DFT results

With SevenNet-l3i5 (machine-learned potential), we obtain for Ge7Si3 (space group Imm2) a lowest zone-centre optic mode frequency (negative when imaginary) of 70.89 1/cm. Calculations on boron subphosphide (space group R-3m) (at a pressure of 3 GPa) with PET-OMat-S (machine-learned potential) yield a lowest zone-centre optic mode frequency (negative when imaginary) of 332.8 1/cm. Calculations on Ti3VSi3Ge (space group Pm) with PET-OMAD-S (machine-learned potential) yield a lowest zone-centre optic mode frequency (negative when imaginary) of 67.95 1/cm. With Stillinger-Weber (force field), we obtain for ZnHgSTe (space group P3m1) (at a pressure of 1.5 GPa) a lowest zone-centre optic mode frequency (negative when imaginary) of 65.78 1/cm. With rVV10, we obtain for Ga4TeSeS2 (space group P3m1) (+1% biaxial strain parallel to (0001)) a lowest zone-centre optic mode frequency (negative when imaginary) of 20.86 1/cm. Calculations on Al2Mg (space group Fd-3m) (-0.75% biaxial strain parallel to (001)) with PBEsol yield a lowest zone-centre optic mode frequency (negative when imaginary) of 113.2 1/cm. With PET-OMat-S+D3(BJ) (machine-learned potential), we obtain for an ultrathin sheet of BiSbSe2Te a lowest zone-centre optic mode frequency (negative when imaginary) of 48.20 1/cm. With PBE, we obtain for 2H-SiC (space group P63mc) (-1.5% biaxial strain in the (0001) plane) a lowest zone-centre optic mode frequency (negative when imaginary) of 256.4 1/cm.